DFT results

When Li2O4U [I4/mmm] is calculated with BLYP, the ⟨ε_∞⟩ is 4.069, the n_avg (long-wavelength limit, mean over directions) is 2.017 and the extraordinary minus ordinary refractive index is -0.293. When Co4GeMn3 [I4/mmm] is calculated with HSE06 hybrid DFT, the magnetic moment is 2.21 μ_B/atom. We ran DD-PBE0 on LiHfNO [Pmmn] and found that its theoretical minimum direct band gap is 3.188 eV. We ran DFT (PBEsol) on As2GaTi6 [P-62m] and found that its electronic density of states near the Fermi level (within about 0.2 eV) is 0.422 states/eV per atom, its shear modulus (VRH average) is 76.95 GPa, its isotropic Young's modulus in the Voigt–Reuss–Hill (VRH) scheme is 195.9 GPa, its elastic stiffness coefficient c11 is 256.6 GPa, its elastic stiffness coefficient c12 is 102.8 GPa and its elastic stiffness coefficient c13 is 97.78 GPa. We ran DFT (PBEsol) on Na2Mg2AsBi [P4mm] and found that its bulk elastic modulus is 30 GPa. We ran DFT (PBEsol) on F6RbTa [Fm-3m] and found that its shear modulus (VRH average) is 4.56 GPa, its isotropic Young's modulus in the Voigt–Reuss–Hill (VRH) scheme is 12.25 GPa, its elastic stiffness coefficient c11 is 33.57 GPa, its elastic stiffness coefficient c12 is 2.62 GPa and its elastic stiffness coefficient c44 is 1.35 GPa. We ran DFT (PBEsol) on CoNb2Ru [P4/mmm] and found that its elastic stiffness coefficient c13 is 212.0 GPa, its elastic stiffness coefficient c33 is 334.4 GPa, its elastic stiffness coefficient c44 is 67.45 GPa, its VRH Poisson's ratio is 0.398, its longitudinal sound speed in the polycrystalline material is 5.588 km s⁻¹ and its polycrystalline transverse sound velocity is 2.304 km s⁻¹. When As2LuP [Pm] is calculated with DFT (PBEsol), the E_form is -0.70 eV/atom. When LiS2Sm [R-3m] is calculated with LDA+U, the electronic density of states near the Fermi level (within about 0.2 eV) is 0.968 states/eV per atom, the average Fermi velocity is 1.465 10⁵ m/s, the spin polarization P close to the Fermi level is 83.74 % and the highest spin moment of any atom is 5.276 μB. When Al3RhRu2 [Cmmm] is calculated with r2SCAN meta-GGA (remark: without LO-TO splitting), the highest Γ-point phonon frequency is 348 1/cm. When GaTe [R3m] is calculated with HSE06+D3(BJ) (remark: doubtful: it includes the strain energy of another functional's geometry), the E_form is -0.38 eV/atom. As measured, GaTe (C2/m) has a formation enthalpy of -78.8 kJ/mol (298 K, calorimetry). When Al2GaInP2Sb2 [Pm] is calculated with LAK, the atomic volume is 26.9 Å3/atom. We ran MACE-MPA-0 (machine-learned potential) on AlCo2NiPt2 [P4mm] and found that its shear modulus (VRH average) is 86.55 GPa, its isotropic Young's modulus in the Voigt–Reuss–Hill (VRH) scheme is 226.1 GPa, its elastic stiffness coefficient c11 is 332.7 GPa, its elastic stiffness coefficient c12 is 101.8 GPa, its elastic stiffness coefficient c13 is 166.7 GPa and its elastic stiffness coefficient c33 is 223.3 GPa. When FeMn2Ni [Pmm2] is calculated with DFT-LDA, the atomic volume is 9.9 Å3/atom. When MgCd2Zn2O5 [R3m] is calculated with HISS (remark: without LO-TO splitting), the highest Γ-point phonon frequency is 659 1/cm. When Be4Te3O [P-43m] is calculated with DFT-LDA, the longitudinal sound speed in the polycrystalline material is 5.348 km s⁻¹, the polycrystalline transverse sound velocity is 3.144 km s⁻¹ and the Debye temperature from elastic constants is 404.0 K.